Crystal, Symmetry, Case, Functional, Remark, Result
diamond cubic Si, "Fd3̄m, #227", "Zn–Cu defect pair (Zn_Si–Cuᵢ), net spin 1 μB at charge 0 and 0 μB at charge -1", DD-r2SCAN, such values missed their lab check, "lattice relaxation energy in charge state 0, starting from the relaxed structure of charge state -1 0.08 eV; Huang–Rhys factor for lattice relaxation after the charge-state change -1 → 0, evaluated in charge state 0 4.5; ħω_eff, charge state q = 0, along the 0/-1 configuration coordinate 19 meV; lattice relaxation energy in charge state -1, starting from the relaxed structure of charge state 0 0.11 eV; Huang–Rhys factor for lattice relaxation after the charge-state change 0 → -1, evaluated in charge state -1 5.0; ħω_eff, charge state q = -1, along the 0/-1 configuration coordinate 22 meV"
4H-SiC, -, "Al–Si defect pair (Al_Si–Si_C), on the quasi-cubic site of C and the quasi-cubic site of Si, net spin 0 μB at charge +1 and 1 μB at charge 0", HISS, such values missed their lab check, "lattice relaxation energy in charge state +1, starting from the relaxed structure of charge state 0 0.53 eV; Huang–Rhys factor for lattice relaxation after the charge-state change 0 → +1, evaluated in charge state +1 12; ħω_eff, charge state q = +1, along the +1/0 configuration coordinate 39 meV; lattice relaxation energy in charge state 0, starting from the relaxed structure of charge state +1 0.56 eV; Huang–Rhys factor for lattice relaxation after the charge-state change +1 → 0, evaluated in charge state 0 13; ħω_eff, charge state q = 0, along the +1/0 configuration coordinate 40 meV"
monoclinic HfO2, P21/c, "Ta on Hf's site next to interstitial H, net spin 0 μB at charge +2 and 1 μB at charge +1, in a metastable form at charge +1", DD-r2SCAN, one charge is never the lowest (negative U); the pair isn't bound at some charges; such values missed their lab check, "lattice relaxation energy in charge state +2, starting from the relaxed structure of charge state +1 0.95 eV; Huang–Rhys factor for lattice relaxation after the charge-state change +1 → +2, evaluated in charge state +2 15; ħω_eff, charge state q = +2, along the +2/+1 configuration coordinate 57 meV; lattice relaxation energy in charge state +1, starting from the relaxed structure of charge state +2 0.92 eV; Huang–Rhys factor for lattice relaxation after the charge-state change +2 → +1, evaluated in charge state +1 15; ħω_eff, charge state q = +1, along the +2/+1 configuration coordinate 55 meV"
α-Al₂O₃, "R3̄c, #167", "interstitial Ag atom, net spin 1 μB at charge +2 and 0 μB at charge +1", HISS, the same atoms are lower as another defect; such values missed their lab check, "lattice relaxation energy in charge state +2, starting from the relaxed structure of charge state +1 1.37 eV; Huang–Rhys factor for lattice relaxation after the charge-state change +1 → +2, evaluated in charge state +2 18; ħω_eff, charge state q = +2, along the +2/+1 configuration coordinate 66 meV; lattice relaxation energy in charge state +1, starting from the relaxed structure of charge state +2 1.49 eV; Huang–Rhys factor for lattice relaxation after the charge-state change +2 → +1, evaluated in charge state +1 20; ħω_eff, charge state q = +1, along the +2/+1 configuration coordinate 67 meV"